First-principles data

Q: What does GGA-PBEsol give for scheelite-type barium tungstate (I4₁/a) (element: O) (remark: with PBEsol standing in)?
A: The largest span of ¹⁷O's shielding is 320 ppm.